Computed values

Formula & Symmetry & Case & Theory & Remark & Result \\
\hline
gaseous AlH2(NMe3) & - & name: dihydrido(trimethylamine)aluminium & ωB97X-D3(BJ) & - & Hirshfeld charge q(Al) 0.08 e; Hirshfeld net atomic charge of each hydrogen atom bonded only to the central aluminum atom -0.19 e; Hirshfeld charge on the trimethylamine ligand 0.31 e; net Hirshfeld spin population at the Al site 0.79; Hirshfeld spin population on each terminal H atom bonded to the central Al 0.05; Hirshfeld spin population on the trimethylamine ligand 0.1 \\
gas-phase reaction GaF(OH)2 → GaF(OH) + OH & - & - & CCSD(T)//PBE0-D3(BJ) & not checked against measurements & BDE at 298 K 428.9 kJ mol⁻¹ \\
excess Cu atom in non-crystalline GeSe & - & charge +1, mean over cells & DFT-r2SCAN & a learned potential made the glass & Bader atomic charge of Cu at the migration starting point 0.33 e; net spin moment at the start of migration 0 μB; Cu nearest-neighbor distance before migration 2.34 Å; E_strain(IS) of the amorphous host, migration 0.50 eV \\
alpha-quartz silica & P3221, no. 154 & defect pair of substitutional C on the O site and substitutional Ge on the Si site (C_O–Ge_Si), charge -1, spin 1/2, about C1 symmetry, nucleus: O with 2 Si at 1.61 to 1.62 Å, 3.53 Å from the atom with the most spin & r2SCAN on HSE06 geometries & in a test radical the isotropic part was over 25% off the all-electron value & isotropic part of the ¹⁷O hyperfine tensor -3.79 MHz; uniaxial hyperfine constant b of the oxygen-17 nucleus (A∥ = a + 2b) -0.82 MHz \\
clean Cu(111) & - & reaction CH3O3S* + H2O → MeSO3H + OH* at a full inhibitor layer of methanesulfonic acid (bound by MeSO3H → CH3SO3* + ½ H2; 5.4 per nm²), 1.48 nm² cell, gas at 10 Pa & transition-state theory on rev-vdW-DF2//r2SCAN+rVV10 & r2SCAN+rVV10 missed its lab check on layers' densities and losses; other bonds change too & log10 of the rate constant of the reverse reaction in s⁻¹ at 250 °C 8.7; Arrhenius activation energy for product desorption into the gas phase at 250 °C 0.82 eV; log10 of the first-order rate constant for desorption of the gaseous product in s⁻¹ at 250 °C 9.9; log10 of the reaction probability at 250 °C -6.6 \\
amorphous HfO2 with 6.7 F per nm² & - & reaction Hf* + 4 F* + 3 HCl(g) → Hf vacancy + HfFCl3(g) + 3 HF(g) at a top Hf atom (originally bonded to 5 F and 1 O), 1.19 nm² cell & HSE06-D3(BJ)//r2SCAN+rVV10 & r2SCAN+rVV10 missed its lab check on which materials etch; one patch of a glass that a learned potential made; the surface is metastable, as it has a lower form & overall ΔE per removed atom 4.35 eV \\
vitreous Al2O3 & - & reaction Al-O + H2S → Al-SH + H-O of one molecule with one Al-O bond, lowest found in a search over such bonds & rev-vdW-DF2 on r2SCAN+rVV10 geometries & barely checked against measurements; a learned potential made the glass; probably about 0.2 eV too low, to judge by coupled cluster on molecules; the search is unsure in glasses with a metal; the molecule may have easier ways to react; the attacked bond doesn't fully break; a higher saddle may lie on the way & ΔE‡ (relative to the separated gas molecule and glass) 0.96 eV \\
V_O with added Cl near the a-SiO2/a-InGaZnO4 interface & - & 0.8 Å into the amorphous InGaZnO4 from interface 1 & HISS & one site in one model; not checked against measurements & energy released on binding a free Cl atom, with the defect in charge state +1 both before and after 4.44 eV \\
gaseous IrHF2⁻ & - & anion of: difluorohydridoiridium & ωB97M-V//ωB97X-D3(BJ) & - & spin multiplicity of the ground state 2 \\
h-boron nitride & - & substitutional La on the B site (La_B) & r2SCAN+rVV10 with HSE06 band edges & a further charge may be stable & most positive thermodynamically stable charge state 1 e; lowest thermodynamically stable charge state -1 e \\
amorphous InGaZnO4 quenched at 3 K/ps & - & Zn atom (bonded to 4 O at 1.98 to 2.00 Å), defect-free, quenched sample 7 & DFT-r2SCAN & such values missed their lab check; a learned potential made the glass & QCC C_Q for Zn-67 -13.4 MHz; EFG asymmetry parameter η 0.82 \\
wurtzite AlN with Ca on 16.7% of the cation sites and Si on 16.7% of the cation sites & - & (0001) film at -1% biaxial strain, one quasi-random Al32Ca8Si8N48 cell, single domain & r2SCAN+rVV10 & not checked against measurements & piezoelectric stress constant e31 -0.67 C m⁻²; piezoelectric stress constant e15 -0.44 C m⁻²; effective e31 of a clamped film -0.95 C m⁻² \\
SiCl4 on a fluorinated bixbyite Y2O3(111) slab with 3.1 F in bridging sites per nm² & - & coverage 0.52 per nm², intact & r2SCAN+rVV10 & at best metastable, as a reacted form is lower in r2SCAN+rVV10 & deformation energy of the surface 1.42 eV; adsorbate contribution to the deformation energy 3.44 eV; adsorbate-surface interaction energy E_int at the adsorbed geometry -6.58 eV; E_ads,nl (nonlocal dispersion part of the adsorption energy) -0.45 eV; zero-point energy change upon adsorption (ΔZPE) 0.02 eV; highest harmonic ν̃ of the adsorbate 878 cm^-1 \\
[1-10]-axis Σ11 (113) symmetric tilt CSL boundary with boron solute atoms in body-centred cubic molybdenum & - & 1.01 solute atoms per nm² & DFT-r2SCAN & this method missed its lab check & ΔE_seg of the lowest-energy segregation site vs. the most stable bulk Mo site (negative = favourable) -3.75 eV \\
gas-phase dissociation Ge(OH)(OiPr) → Ge(OH) + OiPr & - & - & ωB97M-V//ωB97X-D3(BJ) & not checked against measurements & bond dissociation energy at 0 K 4.02 eV \\
Ba:ZrO2 in the antipolar Pbca phase, 3.12 cation% Ba, with compensating V_O on 1.56% of O sites & - & clamped to the polar phase's (111) plane at -3% biaxial strain, in its own lowest orientation, one quasi-random Zr31BaO63 cell & r2SCAN+rVV10 & not checked against measurements & relative energy (polar Pca2_1 film = 0) -33.9 meV per formula unit \\
the second intermediate in the aqueous cleavage of the Si-Si bond of SiH-Si at a corner of a ten-atom cage cut from silicon and capped with H, as on a (111) face (a cluster model of silicon) by water & - & 3 further explicit waters, in pure water, associative path; at this point: with the bond broken and a new group on the center & ωB97M-V/SMD//B3LYP-D4 & - & IAO partial charge of the central Si 0.69 e; charge of the departing Si atom in the intrinsic atomic orbital basis -0.26 e; Si-O Wiberg bond order (new bond) 0.73 \\
gas-phase reaction Sc(dmap)3 + H2O → Sc(OH)(dmap)2 + Hdmap & - & dmap: 1-dimethylamino-2-propoxo & PBE0-D3(BJ) & - & magnitude of the imaginary frequency at the transition state 65 cm^-1; dTS(O-H), breaking bond 1.359 Å; dTS(Sc-O), breaking bond 2.324 Å; d(O-H) of the forming bond in the transition state 1.077 Å; d(Sc-O) of the forming bond in the transition state 2.179 Å \\
zirconium thallium carbide MAX phase & - & r2SCAN structure & LAK + Boltzmann transport with a constant mean free path & the same calculation in r2SCAN missed its lab check; so anisotropic that a polycrystal's value can lie far from the mean & low-field ordinary Hall constant at 295 K for a field applied along the a direction (positive if hole-like) 12.9 ×10⁻¹⁰ m³/C; ordinary Hall coefficient R0 in the low-field limit (T = 295 K, H ∥ c, negative for electrons) 5.22 ×10⁻¹⁰ m³/C; ordinary Hall coefficient R0 in the weak-field limit at 295 K, averaged over directions (negative for electron-like carriers) 10.3 ×10⁻¹⁰ m³/C \\
trinickel silicide & Pm-3m, no. 221 & B bound to the Si vacancy, B next to 12 Ni, including the vacancy's formation, B taken from α-rhombohedral B, removed Si referred to the pure element & DFT-r2SCAN & not checked against measurements & solution energy E_sol excluding zero-point energy 2.44 eV \\
amorphous TiO2 with 4.1 OH per nm², carrying the product of Ru(dmbd)(CO)3 → Ru(dmbd)(CO)2* + CO & - & reaction Ru(dmbd)(CO)2* + H2 → RuH(CO)2(dmbd·H)* (and then RuC8H12O2 leaves to the gas), 1.46 nm² cell, gas at 10 Pa & transition-state theory on rev-vdW-DF2//r2SCAN+rVV10 & not checked against measurements; a lower path may exist; one patch of a glass that a learned potential made; the saddle may be that of another motion & common logarithm of the forward reaction rate coefficient (per second, from the adsorbed state) at 250 °C 6.8 \\
tetragonal (P42/nmc) HfO2 with Mn on 9.38% of the cation sites and compensating vacancies on 4.69% of the O sites & - & stress-free, one quasi-random Hf29Mn3O61 cell & DFT-HSE06 & not checked against measurements; the tetragonal cell is distorted, and is tetragonal only on average & computed band gap (counting any defect levels) 4.20 eV \\
O vacancy near an interface of the HfO2/SiO2/Si(001) stack & - & 1.1 Å into the amorphous SiO2 from interface 1, the upper (001) face of Si against SiO2, total charge 0, reaction: Si-Si + HF → Si-F + H-Si & r2SCAN+rVV10 & one path at one site in one model; may include a change elsewhere in the stack; not checked against measurements & energy change from the isolated neutral site and gaseous HF to the initial state -0.46 eV; energy of the transition state with respect to the neutral site plus free HF 0.42 eV; final-state energy relative to the isolated neutral site and gas-phase HF -2.95 eV \\
gaseous YCl(NCO) & - & name: chloro(isocyanato)yttrium & ωB97M-V//ωB97X-D3(BJ) & not checked against measurements & adiabatic electron affinity 1.61 eV \\
Pbcn Hf0.5Zr0.5O2 (111) slab in vacuum (5 cation layers) & - & indexed on a 4.9 × 5.7 × 5.2 Å cell, Hf and Zr in alternate planes, at +1.5% biaxial strain, bare & PBEsol on r2SCAN+rVV10 geometries & not checked against measurements & specific surface energy (mean of both faces, relative to the equally strained crystal) 1.29 J m-2; E_rel (ref. bulk m-phase, P21/c, at zero strain) 564.4 meV per cation; E_bulk(parent crystal, same strain) − E_bulk(monoclinic P21/c, unstrained) 161.8 meV per cation; magnitude of the vacuum-level offset between the two faces 0.10 eV \\
VSi2 & P6222 & (10-11) surface, outer planes as cut: VSi/V/VSi/Si at depths of 0.0/0.6/1.1/1.7 Å & optB88-vdW//rev-vdW-DF2 & not checked against measurements & specific surface energy (at mid-range chemical potentials) 2.60 J m-2 \\
gas-phase negative ion formation via e⁻ + SiClBr3 → SiClBr2 + Br⁻ & - & - & PBE0-D3(BJ)//ωB97X-D3(BJ) & not checked against measurements & thermodynamic threshold (T = 0 K) 0.47 eV \\
antipolar orthorhombic (Pbca) HfO2 with Al on 6.25% of the cation sites and compensating vacancies on 1.56% of the O sites, with the dopants filling adjacent cation planes in turn, normal to the polar phase's c axis & - & stress-free, Hf30Al2O63 cell & DFT (LDA) & not checked against measurements & ΔE vs. Pca2_1 -8.3 meV per formula unit \\
zinc-blende SiC (3C, F-43m) with 6.25% Ge substitution on the C sublattice (3.0×10²¹ dopants/cm³) & - & periodic array of neutral dopants, at the undoped r2SCAN lattice & DFT-r2SCAN & not checked against measurements & mean lattice strain Δa/a on cell relaxation 1.719 %; linear lattice strain per unit dopant concentration 5.69 Å³; computed bandgap variation arising from impurity-induced lattice strain alone 0.033 eV \\
hydroxylated (-111) face of monoclinic-phase ZrO2 bearing 4.5 bridging OH groups per square nanometer & - & Zr atom (in C9H24N3Zr; bonded to 3 N, and to 2 O of the surface) of the adsorbed product of the step O-H* + Zr(NEtMe)4 → O-Zr(NEtMe)3* + HNEtMe, coverage 0.75 per nm² & r2SCAN on r2SCAN+rVV10 geometries & the product may have lower forms & ground-state Bader charge of Zr 2.43 e; final-state Bader charge of Zr, including the core-hole charge 2.38 e; increase in the adsorbate's Bader electron population with the core hole (an overestimate of the charge transfer) 0.40 \\
single Cl-for-O substitution in an amorphous oxide with cation composition In:Ga:Zn = 1:1:4 & - & charge +1, as a chloride ion, with Cl bonded to Zn at 2.32 Å, Zn at 2.44 Å, In at 2.69 Å, In at 2.93 Å & DFT-r2SCAN & a learned potential made the glass & highest harmonic wavenumber of the defect with the host atoms frozen 261 cm^-1; atoms-in-molecules (AIM) charge on that chlorine atom -0.64 e \\
the aqueous cleavage of the Ga-Sb bond of GaCl2(H2O)-SbH2 (a cluster model of GaSb) by HBr & - & 3 further explicit waters, etchant at 1 mol/L, its parts already together, a path on which the metal first binds the new group & LC-ωPBE-D3(BJ)/SMD//B3LYP-D4 & this method missed its lab check; the change with temperature is unreliable; the metal has fewer neighbors than in many solids, so may react far more easily than its film; the metal may hold too few waters; ωB97M-V's barriers on metals are below measured ones & log10(k_Eyring/s⁻¹) per bond at 80 °C with 1 mol/L pre-associated etchant 3.9 \\